Relaxed structures from a DFT study of Mo on Al's site near the interface of amorphous Al2O3 on monolayer MoS2

They can include metastable forms and reference structures, such as a clean host or a free molecule. Learned potentials proposed many of the starting structures, and made any amorphous part.

A periodic cell (Al59H8Mo17O94S32, charge +2, net moment 1 μB), relaxed in r2SCAN+rVV10:
210
Lattice="12.6898 0 0 0 10.9897 0 0 0 19.6064" pbc="T T T"
S 3.6 1.678 1.514
S 6.767 1.676 1.513
S 9.934 1.675 1.52
S 1.999 4.426 1.523
S 5.182 4.424 1.512
S 8.348 4.424 1.508
S 11.525 4.427 1.504
S 0.421 7.18 1.5
S 3.604 7.164 1.509
S 6.763 7.17 1.519
S 9.924 7.18 1.508
S 2.021 9.914 1.535
S 5.186 9.914 1.517
S 8.347 9.916 1.516
S 11.495 9.918 1.533
S 0.39 1.683 1.584
Mo 2.014 0.769 3.077
Mo 5.183 0.759 3.072
Mo 8.346 0.757 3.073
Mo 11.508 0.752 3.095
Mo 0.411 3.53 3.095
Mo 3.596 3.51 3.073
Mo 6.767 3.508 3.074
Mo 9.939 3.519 3.069
Mo 5.181 6.248 3.077
Mo 2.008 6.264 3.065
Mo 8.35 6.252 3.069
Mo 11.521 6.263 3.052
Mo 0.405 9.001 3.071
Mo 3.608 8.989 3.072
Mo 6.769 9.002 3.08
Mo 9.927 9.004 3.085
S 0.418 1.683 4.644
S 3.602 1.674 4.62
S 6.766 1.675 4.634
S 9.928 1.689 4.627
S 2.011 4.444 4.631
S 5.182 4.417 4.634
S 8.353 4.423 4.633
S 11.513 4.46 4.614
S 0.414 7.169 4.622
S 3.594 7.164 4.634
S 6.767 7.167 4.636
S 9.939 7.167 4.624
S 2.007 9.907 4.601
S 5.179 9.917 4.629
S 8.346 9.92 4.644
S 11.518 9.91 4.644
H 2.182 10.658 6.599
H 8.322 6.939 6.775
H 8.778 1.539 6.989
H 3.204 2.355 7.211
O 11.386 3.36 7.241
O 2.265 2.663 7.35
O 2.281 10.873 7.547
O 4.861 2.206 7.68
O 11.479 6.31 7.747
O 8.527 6.893 7.721
O 10.634 8.985 7.696
O 12.318 0.572 7.829
O 9.29 1.465 7.8
O 5.85 10.162 7.811
O 0.755 8.681 7.898
Al 11.062 1.874 7.986
O 6.771 4.612 7.965
O 3.913 4.975 7.971
O 1.068 5.379 8.055
Al 1.267 1.383 8.224
Al 12.034 4.595 8.226
Al 10.175 7.431 8.241
Al 5.313 3.781 8.285
Al 0.329 6.993 8.294
Al 11.994 9.819 8.265
Al 2.308 4.171 8.352
O 3.593 8.219 8.371
Al 5.465 0.826 8.507
Al 2.267 9.371 8.534
O 5.817 7.139 8.641
Al 7.268 6.055 8.699
Al 4.123 6.55 8.731
Mo 5.448 9.02 9.124
O 0.496 2.84 9.174
O 6.871 1.349 9.418
Al 8.731 1.541 9.534
O 2.191 1.118 9.699
O 10.675 1.916 9.751
O 4.568 10.906 9.759
O 11.546 4.657 9.932
O 2.767 3.829 10.013
O 10.097 7.14 9.953
O 0.137 7.239 10.026
O 12.018 9.896 10.049
O 5.334 3.636 10.111
O 9.306 0.021 10.246
O 6.918 9.286 10.333
O 2.041 9.617 10.274
O 3.671 6.246 10.429
O 7.642 6.177 10.412
Al 1.732 2.564 10.602
O 8.242 2.829 10.693
Al 11.804 3.012 10.727
Al 3.099 0.097 10.814
Al 11.073 0.218 10.835
Al 6.476 2.465 10.825
Al 11.488 6.228 10.799
O 4.676 8.575 10.891
Al 0.49 8.758 10.977
Al 4.018 4.564 11.088
Al 8.268 10.066 11.241
O 12.455 1.218 11.367
Al 8.979 7.114 11.408
Al 3.399 7.567 11.625
O 0.607 3.318 11.795
Al 6.851 5.681 11.892
O 9.232 8.791 11.927
Al 5.699 9.823 11.879
O 7.05 0.051 12.117
O 2.614 1.701 12.053
O 10.217 6.084 12.133
O 1.744 7.896 12.121
O 10.668 3.407 12.154
Al 8.929 3.219 12.253
O 5.308 5.03 12.3
O 12.569 5.689 12.299
O 4.03 10.511 12.278
O 12.059 8.4 12.395
O 5.943 2.332 12.521
O 2.905 4.392 12.568
O 10.587 10.8 12.55
Al 0.723 1.61 12.843
O 7.677 4.338 12.754
O 7.795 6.814 12.843
Al 1.044 4.446 13.117
O 8.801 1.789 13.234
Al 10.999 4.88 13.164
Al 0.489 7.136 13.191
O 4.022 7.129 13.249
Al 10.611 9.117 13.191
O 6.206 8.888 13.264
O 1.41 0.033 13.625
Al 7.072 1.207 13.63
Al 3.215 2.708 13.597
Al 10.321 1.059 13.74
Al 6.059 3.832 13.764
Al 3.173 10.812 13.758
Al 3.46 5.572 13.973
O 12.02 1.536 14.087
O 1.495 2.854 14.111
O 1.629 5.866 14.136
Al 8.132 5.706 14.185
O 9.636 4.707 14.337
Al 4.926 8.263 14.261
O 12.226 4.338 14.37
O 4.298 3.901 14.501
O 3.779 1.261 14.566
O 9.464 8.594 14.565
O 12.152 7.116 14.715
O 6.804 2.57 14.821
O 6.555 5.258 14.838
Al 7.509 9.101 14.842
O 3.67 9.466 14.82
O 6.961 10.86 14.837
O 11.698 9.726 14.852
Al 0.285 10.921 14.999
O 9.792 0.424 15.249
Al 12.592 2.794 15.415
O 6.05 8.221 15.589
Al 0.035 5.612 15.746
O 3.786 6.015 15.697
O 8.467 6.514 15.804
Al 10.092 7.14 15.885
Al 12.572 8.35 16.005
O 1.193 9.574 16.032
Al 9.886 4.321 16.09
Al 10.045 9.807 16.09
O 0.542 1.236 16.214
Al 4.112 1.393 16.328
O 10.81 2.803 16.261
Al 4.28 4.415 16.433
O 10.987 5.662 16.44
Al 2.91 9.51 16.423
O 0.659 4.079 16.544
O 8.268 9.604 16.497
Al 6.976 2.719 16.603
Al 7.044 5.466 16.645
Al 9.85 1.387 16.726
O 3.315 2.903 16.728
O 0.999 6.948 16.683
Al 7.077 10.985 16.694
O 8.297 4.086 16.797
O 10.949 8.364 16.811
O 5.737 1.276 16.888
O 5.85 4.059 17.046
Al 2.719 6.632 17.002
O 3.041 0.155 17.123
O 8.155 1.426 17.16
Al 5.593 8.068 17.277
O 3.656 8.161 17.301
O 10.585 10.979 17.518
Al 1.407 0.733 17.641
Al 1.996 3.709 17.587
O 6.296 6.609 17.745
O 5.978 9.775 17.765
O 2.974 5.123 17.865
H 11.371 10.816 18.076
H 5.436 10.233 18.418
O 1.567 2.285 18.564
O 0.387 10.687 18.554
H 0.666 10.07 19.232
H 1.01 2.279 19.37

A periodic cell (Al59H8Mo17O94S32, charge +3), relaxed in r2SCAN+rVV10:
210
Lattice="12.6898 0 0 0 10.9897 0 0 0 19.6064" pbc="T T T"
S 3.587 1.73 1.516
S 6.753 1.729 1.516
S 9.918 1.726 1.522
S 1.986 4.48 1.523
S 5.169 4.478 1.516
S 8.333 4.477 1.511
S 11.509 4.48 1.505
S 0.406 7.233 1.503
S 3.592 7.217 1.514
S 6.748 7.224 1.526
S 9.909 7.233 1.512
S 2.007 9.966 1.539
S 5.172 9.967 1.525
S 8.331 9.967 1.521
S 11.479 9.969 1.536
S 0.376 1.735 1.583
Mo 1.999 0.822 3.078
Mo 5.169 0.813 3.076
Mo 8.332 0.809 3.076
Mo 11.493 0.804 3.095
Mo 0.397 3.582 3.094
Mo 3.582 3.563 3.074
Mo 6.753 3.56 3.077
Mo 9.924 3.571 3.071
Mo 1.994 6.317 3.067
Mo 5.167 6.301 3.083
Mo 8.335 6.304 3.073
Mo 11.507 6.316 3.054
Mo 3.593 9.042 3.078
Mo 0.39 9.053 3.074
Mo 6.755 9.054 3.087
Mo 9.912 9.056 3.089
S 0.403 1.736 4.643
S 3.586 1.727 4.62
S 6.753 1.728 4.638
S 9.915 1.741 4.627
S 1.996 4.495 4.631
S 5.167 4.468 4.637
S 8.34 4.474 4.635
S 11.499 4.512 4.615
S 0.4 7.22 4.625
S 3.577 7.216 4.639
S 6.754 7.219 4.643
S 9.925 7.218 4.627
S 1.99 9.961 4.603
S 5.164 9.971 4.634
S 8.333 9.973 4.649
S 11.503 9.963 4.646
H 2.176 10.67 6.589
H 8.335 6.967 6.746
H 8.798 1.514 6.958
H 3.172 2.387 7.158
O 11.394 3.359 7.239
O 2.245 2.696 7.34
O 2.295 10.895 7.536
O 4.846 2.222 7.681
O 11.474 6.335 7.726
O 8.527 6.92 7.696
O 10.641 9.007 7.702
O 12.337 0.577 7.823
O 9.292 1.46 7.782
O 5.855 10.154 7.781
O 6.734 4.652 7.949
O 0.783 8.695 7.901
Al 11.069 1.868 7.971
O 3.904 5.021 7.969
O 1.05 5.391 8.04
Al 1.281 1.395 8.22
Al 12.006 4.629 8.192
Al 10.175 7.452 8.229
Al 5.288 3.805 8.271
Al 2.298 4.202 8.336
Al 0.328 7.011 8.277
Al 12.013 9.83 8.252
O 3.644 8.286 8.432
Al 5.443 0.825 8.465
Al 2.288 9.404 8.533
O 5.827 7.218 8.602
Al 7.287 6.073 8.667
Al 4.121 6.597 8.72
O 0.506 2.808 9.198
Mo 5.584 9.049 9.159
O 6.838 1.313 9.42
Al 8.729 1.53 9.505
O 2.272 1.143 9.673
O 10.679 1.9 9.737
O 4.559 10.774 9.695
O 11.553 4.65 9.909
O 10.094 7.119 9.934
O 2.756 3.876 10.002
O 0.141 7.24 10.013
O 7.143 9.231 9.964
O 12.032 9.893 10.039
O 5.324 3.645 10.097
O 9.305 0.021 10.236
O 2.061 9.624 10.285
O 7.61 6.198 10.388
O 3.734 6.298 10.431
Al 1.756 2.575 10.594
O 8.235 2.833 10.641
Al 11.822 3 10.697
Al 3.078 0.098 10.832
Al 11.083 0.212 10.821
Al 6.472 2.479 10.794
Al 11.502 6.215 10.785
O 4.88 8.59 10.951
Al 0.493 8.753 10.97
Al 4.014 4.583 11.079
Al 8.314 10.035 11.228
O 12.462 1.196 11.363
Al 8.992 7.077 11.394
Al 3.444 7.609 11.629
O 0.611 3.301 11.789
Al 6.85 5.66 11.876
O 9.232 8.753 11.913
O 2.63 1.687 12.037
O 6.996 10.88 12.046
O 10.666 3.383 12.136
O 10.226 6.056 12.11
O 1.77 7.898 12.107
Al 8.926 3.196 12.211
Al 5.6 9.805 12.153
O 5.312 5.001 12.297
O 12.581 5.683 12.285
O 3.954 10.463 12.317
O 12.07 8.393 12.387
O 5.973 2.264 12.492
O 10.569 10.775 12.53
O 2.903 4.382 12.551
O 7.672 4.308 12.725
Al 0.707 1.606 12.838
O 7.803 6.789 12.817
Al 1.042 4.436 13.107
O 8.778 1.735 13.158
Al 10.995 4.857 13.152
Al 0.507 7.129 13.18
O 4.03 7.113 13.237
Al 10.625 9.102 13.204
O 6.173 8.792 13.405
O 1.385 0.028 13.63
Al 7.078 1.208 13.64
Al 3.207 2.685 13.599
Al 10.312 1.043 13.717
Al 6.059 3.831 13.756
Al 3.121 10.766 13.824
Al 3.453 5.555 13.951
O 12.003 1.533 14.079
O 1.491 2.841 14.099
O 1.636 5.849 14.13
Al 8.13 5.705 14.182
O 9.626 4.702 14.325
O 12.222 4.333 14.356
Al 4.885 8.129 14.413
O 4.29 3.894 14.491
O 3.77 1.231 14.568
O 9.455 8.584 14.567
O 12.178 7.124 14.7
O 6.814 2.573 14.805
O 6.547 5.266 14.82
O 11.679 9.73 14.838
O 6.952 10.848 14.818
Al 7.488 9.073 14.899
O 3.643 9.412 14.865
Al 0.262 10.925 15.01
O 9.769 0.436 15.231
Al 12.575 2.795 15.414
Al 0.033 5.617 15.733
O 3.826 6.073 15.66
O 6.041 8.228 15.706
O 8.441 6.528 15.798
Al 10.067 7.151 15.898
Al 12.57 8.344 16.006
O 1.176 9.581 16.037
Al 9.881 4.324 16.082
Al 10.045 9.817 16.08
O 0.53 1.244 16.213
Al 4.1 1.387 16.337
O 10.802 2.809 16.251
Al 4.27 4.428 16.427
O 10.976 5.673 16.417
O 0.65 4.084 16.531
Al 2.887 9.505 16.477
O 8.267 9.617 16.504
Al 6.971 2.725 16.596
Al 7.069 0 16.709
Al 9.843 1.393 16.715
O 3.307 2.902 16.706
Al 7.033 5.473 16.653
O 1.006 6.947 16.675
O 8.289 4.095 16.782
O 10.946 8.37 16.803
O 5.733 1.276 16.869
O 5.841 4.062 17.023
Al 2.726 6.644 16.986
O 3.023 0.162 17.134
O 8.147 1.433 17.152
Al 5.597 8.074 17.391
O 3.648 8.161 17.353
O 10.594 10.987 17.488
Al 1.99 3.707 17.568
Al 1.387 0.747 17.651
O 2.994 5.118 17.802
O 6.294 6.588 17.791
O 5.997 9.79 17.834
H 11.368 10.821 18.065
H 5.519 10.244 18.54
O 0.366 10.686 18.541
O 1.558 2.301 18.561
H 0.63 10.127 19.275
H 1.012 2.305 19.377

A periodic cell (Al59H8Mo17O94S32, charge +3), relaxed in HSE06+D3(BJ):
210
Lattice="12.6898 0 0 0 10.9897 0 0 0 19.6064" pbc="T T T"
S 0.406 1.798 1.627
S 3.613 1.791 1.564
S 6.781 1.788 1.565
S 9.948 1.785 1.575
S 2.013 4.538 1.576
S 5.195 4.535 1.567
S 8.363 4.534 1.565
S 11.537 4.538 1.562
S 0.433 7.288 1.56
S 3.617 7.273 1.566
S 6.776 7.279 1.576
S 9.938 7.289 1.567
S 2.029 10.024 1.586
S 5.2 10.024 1.569
S 8.361 10.024 1.571
S 11.508 10.026 1.59
Mo 2.026 0.881 3.105
Mo 5.195 0.871 3.101
Mo 8.359 0.867 3.106
Mo 11.523 0.863 3.125
Mo 0.426 3.639 3.127
Mo 3.609 3.621 3.105
Mo 6.78 3.618 3.108
Mo 9.952 3.628 3.106
Mo 2.021 6.373 3.103
Mo 5.193 6.358 3.114
Mo 8.363 6.36 3.106
Mo 11.535 6.372 3.093
Mo 0.418 9.11 3.108
Mo 3.619 9.101 3.104
Mo 6.782 9.112 3.114
Mo 9.94 9.113 3.121
S 3.614 1.785 4.628
S 6.778 1.785 4.644
S 9.941 1.795 4.638
S 5.193 4.526 4.646
S 8.366 4.531 4.647
S 2.025 4.551 4.644
S 11.528 4.566 4.633
S 0.428 7.278 4.64
S 3.606 7.277 4.649
S 9.951 7.275 4.64
S 2.02 10.022 4.61
S 5.191 10.03 4.638
S 0.432 1.792 4.65
S 6.781 7.278 4.651
S 8.358 10.031 4.657
S 11.53 10.022 4.657
H 2.166 10.655 6.607
H 8.321 6.975 6.76
H 8.811 1.532 6.969
H 3.172 2.377 7.193
O 11.397 3.342 7.252
O 2.245 2.68 7.36
O 2.272 10.873 7.552
O 4.841 2.217 7.707
O 11.466 6.311 7.736
O 8.517 6.915 7.705
O 10.65 8.978 7.719
O 12.332 0.561 7.838
O 9.296 1.458 7.792
O 5.832 10.143 7.812
O 0.777 8.67 7.92
Al 11.074 1.858 7.986
O 6.709 4.663 7.96
O 3.889 5.018 7.987
O 1.039 5.375 8.057
Al 1.273 1.381 8.233
Al 12.002 4.609 8.204
Al 10.172 7.429 8.237
Al 5.276 3.803 8.287
Al 0.311 6.991 8.29
Al 12.013 9.812 8.264
Al 2.288 4.189 8.35
O 3.637 8.278 8.449
Al 5.435 0.824 8.491
Al 2.275 9.386 8.548
O 5.814 7.23 8.615
Al 7.27 6.076 8.675
Al 4.115 6.59 8.734
O 0.501 2.791 9.206
Mo 5.562 9.046 9.17
O 6.836 1.314 9.428
Al 8.729 1.519 9.511
O 2.262 1.129 9.683
O 10.676 1.877 9.747
O 4.551 10.765 9.707
O 11.545 4.626 9.914
O 10.076 7.087 9.937
O 2.753 3.855 10.008
O 0.116 7.222 10.019
O 7.097 9.234 9.975
O 12.03 9.884 10.047
O 5.323 3.644 10.107
O 9.296 0.004 10.23
O 2.047 9.612 10.293
O 7.59 6.192 10.392
O 3.723 6.284 10.438
Al 1.748 2.56 10.6
O 8.241 2.822 10.641
Al 11.817 2.98 10.703
Al 3.063 0.083 10.833
Al 11.076 0.202 10.818
Al 6.48 2.484 10.794
Al 11.484 6.191 10.783
O 4.849 8.59 10.943
Al 0.479 8.733 10.97
Al 4.006 4.57 11.081
Al 8.31 10.027 11.232
O 12.446 1.189 11.369
Al 8.979 7.055 11.396
Al 3.426 7.597 11.626
O 0.603 3.286 11.789
Al 6.835 5.647 11.877
O 9.215 8.733 11.903
O 2.611 1.67 12.042
O 6.992 10.871 12.041
O 10.659 3.365 12.131
O 10.215 6.037 12.109
O 1.752 7.877 12.094
Al 5.588 9.809 12.131
Al 8.923 3.186 12.214
O 5.296 4.995 12.3
O 12.563 5.658 12.276
O 3.946 10.464 12.312
O 12.059 8.373 12.381
O 5.973 2.253 12.479
O 2.894 4.358 12.545
O 10.551 10.754 12.516
O 7.656 4.291 12.705
Al 0.698 1.596 12.836
O 7.793 6.767 12.814
O 8.777 1.721 13.148
Al 1.029 4.419 13.103
Al 10.989 4.837 13.138
Al 0.492 7.102 13.162
O 4.013 7.107 13.231
Al 10.617 9.084 13.191
O 6.161 8.789 13.374
O 1.37 0.019 13.623
Al 7.075 1.196 13.618
Al 3.186 2.676 13.593
Al 10.306 1.023 13.7
Al 6.045 3.808 13.741
Al 3.104 10.771 13.807
Al 3.448 5.536 13.931
O 11.991 1.514 14.069
O 1.473 2.829 14.092
O 1.627 5.836 14.102
Al 8.122 5.671 14.162
O 12.211 4.316 14.344
O 9.612 4.662 14.296
Al 4.868 8.147 14.377
O 4.28 3.872 14.474
O 9.444 8.566 14.546
O 3.753 1.226 14.555
O 12.162 7.102 14.678
O 6.803 2.552 14.783
O 6.541 5.236 14.799
O 3.625 9.414 14.839
O 11.668 9.713 14.815
O 6.94 10.836 14.79
Al 7.471 9.067 14.867
Al 0.246 10.911 14.995
O 9.759 0.413 15.207
Al 12.555 2.777 15.4
O 3.804 6.033 15.64
Al 0.012 5.598 15.714
O 6.024 8.221 15.665
O 8.442 6.491 15.767
Al 10.057 7.132 15.862
Al 12.553 8.324 15.976
O 1.154 9.562 16.018
Al 9.861 4.305 16.055
Al 10.028 9.794 16.05
O 0.511 1.227 16.198
O 10.779 2.789 16.229
Al 4.085 1.37 16.319
Al 4.256 4.405 16.404
O 10.958 5.653 16.386
Al 2.864 9.49 16.448
O 0.629 4.065 16.513
O 8.25 9.602 16.468
Al 6.956 2.703 16.567
Al 7.019 5.445 16.621
O 0.988 6.926 16.643
Al 9.824 1.371 16.686
O 3.295 2.885 16.689
Al 7.053 10.973 16.673
O 5.718 1.253 16.841
O 8.272 4.07 16.757
O 10.93 8.348 16.77
Al 2.706 6.618 16.95
O 5.827 4.038 16.997
O 3 0.146 17.106
O 8.13 1.411 17.12
O 3.629 8.138 17.305
Al 5.58 8.051 17.345
Al 1.974 3.688 17.54
O 10.575 10.967 17.459
Al 1.37 0.735 17.633
O 6.279 6.57 17.741
O 2.969 5.099 17.777
O 5.985 9.757 17.805
H 11.343 10.809 18.038
O 1.548 2.289 18.544
O 0.361 10.682 18.538
H 5.556 10.186 18.55
H 0.625 10.176 19.303
H 1.024 2.295 19.367

A periodic cell (Al59H8Mo17O94S32, charge +2, net moment 1 μB), relaxed in HSE06+D3(BJ):
210
Lattice="12.6898 0 0 0 10.9897 0 0 0 19.6064" pbc="T T T"
S 3.608 1.742 1.559
S 6.775 1.739 1.558
S 9.944 1.737 1.567
S 0.403 1.75 1.621
S 2.008 4.489 1.572
S 5.189 4.485 1.56
S 8.358 4.485 1.557
S 11.534 4.489 1.556
S 0.429 7.24 1.554
S 3.611 7.224 1.559
S 6.771 7.229 1.566
S 9.934 7.24 1.559
S 2.024 9.976 1.581
S 5.194 9.976 1.561
S 8.357 9.976 1.563
S 11.506 9.978 1.581
Mo 2.022 0.832 3.1
Mo 5.19 0.821 3.095
Mo 8.355 0.818 3.098
Mo 11.519 0.815 3.118
Mo 0.421 3.59 3.122
Mo 3.604 3.571 3.1
Mo 6.775 3.569 3.1
Mo 9.947 3.579 3.099
Mo 2.017 6.325 3.097
Mo 5.188 6.31 3.105
Mo 8.358 6.312 3.098
Mo 11.53 6.323 3.086
Mo 0.414 9.062 3.102
Mo 3.615 9.052 3.097
Mo 6.777 9.063 3.104
Mo 9.936 9.065 3.113
S 0.428 1.744 4.646
S 3.61 1.735 4.624
S 6.773 1.736 4.637
S 9.936 1.747 4.631
S 2.02 4.502 4.64
S 5.189 4.478 4.64
S 8.361 4.483 4.64
S 11.522 4.518 4.627
S 0.423 7.23 4.633
S 3.603 7.228 4.642
S 6.776 7.229 4.642
S 9.946 7.227 4.632
S 2.017 9.973 4.606
S 5.188 9.98 4.632
S 8.353 9.982 4.649
S 11.525 9.974 4.65
H 2.168 10.653 6.614
H 8.313 6.952 6.785
H 8.796 1.563 7
H 3.204 2.357 7.244
O 11.392 3.353 7.253
O 2.265 2.659 7.37
O 2.259 10.861 7.561
O 4.857 2.212 7.703
O 8.519 6.896 7.726
O 10.642 8.971 7.712
O 12.317 0.567 7.842
O 9.299 1.473 7.81
O 11.47 6.3 7.753
O 5.829 10.164 7.834
O 0.75 8.667 7.911
Al 11.07 1.874 8.002
O 6.744 4.635 7.971
O 3.897 4.983 7.987
O 1.055 5.373 8.068
Al 1.263 1.379 8.238
Al 12.028 4.591 8.232
Al 10.17 7.422 8.248
Al 5.3 3.791 8.297
Al 0.312 6.985 8.304
Al 11.994 9.813 8.275
Al 2.296 4.169 8.367
O 3.59 8.225 8.384
Al 5.461 0.835 8.527
Al 2.253 9.363 8.544
O 5.806 7.161 8.649
Al 7.251 6.07 8.703
Al 4.12 6.555 8.743
Mo 5.427 9.03 9.128
O 0.495 2.831 9.184
O 6.87 1.361 9.424
Al 8.733 1.54 9.54
O 2.189 1.115 9.709
O 10.675 1.904 9.76
O 4.563 10.903 9.766
O 11.542 4.645 9.933
O 2.765 3.822 10.019
O 10.084 7.12 9.952
O 0.116 7.233 10.028
O 5.334 3.648 10.117
O 12.017 9.898 10.055
O 9.299 0.017 10.244
O 6.891 9.294 10.327
O 2.029 9.614 10.277
O 3.663 6.246 10.433
O 7.624 6.182 10.413
Al 1.729 2.559 10.61
O 8.25 2.832 10.688
Al 11.805 3.004 10.73
Al 3.09 0.087 10.813
Al 11.069 0.219 10.833
Al 6.486 2.484 10.821
Al 11.473 6.215 10.796
O 4.654 8.585 10.882
Al 0.476 8.749 10.975
Al 4.012 4.564 11.087
Al 8.253 10.06 11.229
O 12.446 1.222 11.37
Al 8.97 7.104 11.407
Al 3.385 7.571 11.619
O 0.604 3.314 11.794
Al 6.838 5.681 11.89
O 9.218 8.785 11.91
Al 5.688 9.832 11.862
O 7.045 0.048 12.107
O 2.601 1.696 12.059
O 10.665 3.401 12.145
O 10.209 6.077 12.129
O 1.729 7.887 12.106
Al 8.929 3.221 12.252
O 5.295 5.035 12.301
O 12.555 5.676 12.287
O 4.02 10.517 12.272
O 12.049 8.391 12.386
O 5.949 2.332 12.503
O 10.58 10.791 12.537
O 2.898 4.382 12.56
O 7.665 4.333 12.731
Al 0.716 1.612 12.84
O 7.789 6.805 12.835
Al 1.034 4.441 13.112
Al 10.996 4.871 13.148
O 8.802 1.785 13.219
Al 0.476 7.122 13.171
O 4.007 7.135 13.237
O 6.195 8.89 13.24
Al 10.601 9.111 13.172
O 1.397 0.037 13.617
Al 7.072 1.208 13.604
Al 3.196 2.711 13.591
Al 10.318 1.052 13.72
Al 6.05 3.822 13.745
Al 3.156 10.829 13.741
Al 3.456 5.567 13.947
O 12.01 1.531 14.076
O 1.48 2.855 14.103
O 1.622 5.865 14.107
Al 8.128 5.686 14.162
Al 4.908 8.282 14.232
O 9.624 4.681 14.305
O 12.217 4.335 14.355
O 4.291 3.893 14.481
O 9.456 8.589 14.541
O 3.764 1.267 14.552
O 12.139 7.108 14.69
O 6.797 2.562 14.795
O 6.552 5.244 14.813
Al 7.492 9.107 14.81
O 3.652 9.477 14.795
O 11.69 9.722 14.83
O 6.951 10.861 14.806
Al 0.271 10.92 14.985
O 9.786 0.416 15.222
Al 12.574 2.791 15.4
O 6.034 8.229 15.553
Al 0.017 5.607 15.724
O 3.772 5.999 15.668
O 8.471 6.492 15.77
Al 10.085 7.135 15.846
Al 12.556 8.346 15.973
O 1.174 9.57 16.014
Al 9.869 4.317 16.06
Al 10.031 9.798 16.056
O 0.526 1.234 16.198
O 10.789 2.798 16.238
Al 4.1 1.39 16.309
Al 4.27 4.407 16.403
O 10.971 5.655 16.407
Al 2.89 9.51 16.394
O 0.64 4.074 16.524
O 8.254 9.603 16.458
Al 6.963 2.712 16.571
Al 7.033 5.453 16.612
O 0.985 6.941 16.648
Al 9.834 1.379 16.694
O 3.306 2.9 16.707
Al 7.065 10.983 16.656
O 8.283 4.077 16.769
O 10.935 8.356 16.776
O 5.725 1.268 16.858
O 5.838 4.05 17.015
Al 2.703 6.623 16.96
O 3.022 0.154 17.095
O 8.14 1.419 17.125
Al 5.58 8.061 17.235
O 3.64 8.153 17.256
O 10.569 10.973 17.487
Al 1.393 0.736 17.621
Al 1.984 3.705 17.554
O 6.285 6.604 17.695
O 5.971 9.759 17.735
O 2.954 5.12 17.83
H 11.349 10.819 18.047
H 5.467 10.2 18.423
O 1.562 2.289 18.546
O 0.382 10.7 18.547
H 0.668 10.141 19.267
H 1.021 2.285 19.355
